Simulation summary

Experiment gives GaSb (F-43m) a bulk modulus of 56.5 GPa.
Task: estimate the DFT-PBEsol result for zinc-blende GaSb (F-43m).
Answer: bulk modulus K 49 GPa

Task: estimate the DFT-PBEsol result for Sc₂ZnO₄ spinel.
Answer: bulk modulus K 162 GPa

Q: What does SevenNet-0 (machine-learned potential) give for potassium sodium silver selenide (K₂Na₃Ag₃Se₄) (Cm, No. 8)?
A: The bulk modulus K is 19 GPa.

Q: What does MACE-MPA-0 (machine-learned potential) give for BiSbAsPO10 (P1)?
A: The bulk modulus K is 59 GPa.

Q: What does PET-OMat-S (machine-learned potential) give for platinum palladium germanide (PtPdGe) (P-62m, No. 189)?
A: The bulk modulus K is 169 GPa.

Task: estimate the PET-MAD-S 1.6 (machine-learned potential) result for CsScBrCl2 (P4/mmm).
Answer: bulk modulus K 35 GPa

Q: What does DFT-PBE give for AlIn5P2As3Sb (P1)?
A: The bulk modulus K is 52 GPa.

Q: What does DFT-PBEsol give for indium gallium antimonide (In₃Ga₂Sb₅) (C2, No. 5)?
A: The bulk modulus K is 46 GPa.

Task: estimate the PET-OMat-S (machine-learned potential) result for ruthenium nickel germanide (RuNiGe₂) (P2₁, No. 4).
Answer: bulk modulus K 153 GPa

Task: estimate the SevenNet-0 (machine-learned potential) result for BaSrZrTiO₆ (Pmmm, No. 47).
Answer: bulk modulus K 160 GPa

Task: estimate the DFT-PBE result for Ni₃Ag₃Al₂ intermetallic (Pmm2, No. 25).
Answer: bulk modulus K 130 GPa

Task: estimate the EAM (force field) result for Ta₂Mo₃ intermetallic (Fmmm, No. 69).
Answer: bulk modulus K 233 GPa

Q: What does SevenNet-l3i5 (machine-learned potential) give for Pd2GeSi (Pmn21)?
A: The bulk modulus K is 136 GPa.

Q: What does MACE-MPA-0 (machine-learned potential) give for calcium zinc cadmium oxide (CaZnCd₂O₄) (P-42m, No. 111)?
A: The bulk modulus K is 89 GPa.

When Al2O3 (R-3c) is measured, the bulk modulus is 252 GPa (corundum).
Q: What does r²SCAN+rVV10 give for sapphire (Al₂O₃)?
A: The bulk modulus K is 260 GPa.

Q: What does Stillinger-Weber (force field) give for Zn2SeTe (P2) (remark: doubtful: it relaxed to a cell whose proportions differ from the given one's by over 8%)?
A: The bulk modulus K is 93 GPa.